compound & system & functional & remark & quadrupole coupling C_Q of ⁷¹Ga [MHz] \\
\hline
amorphous InGaZnO4 of low density (4.75 g/cm³) & Ga atom (bonded to 4 O; 3.72 Å from the defect) at an O vacancy holding two H (charge 0; as two H on metals; the missing O was bonded to 2 In, 1 Ga and 1 Zn; nearest metals In at 2.0 Å, Ga at 2.3 Å, In at 2.5 Å, Zn at 2.5 Å and Zn at 3.4 Å) & HSE06 on r2SCAN geometries & such values missed their lab check; a learned potential made the glass & -26.4 \\